First-principles data

rev-vdW-DF2 gives ML GaTe (GaSe prototype) atop polar ML α-In2Se3 (1×1 on 1×1 cells, the polar layer strained to fit, the polar layer's dipole towards GaSe-type GaTe, which lies on its fourfold side) (remark: not checked against measurements) a conduction band edge of GaSe-type GaTe relative to the vacuum below the polar layer of -5.429 eV.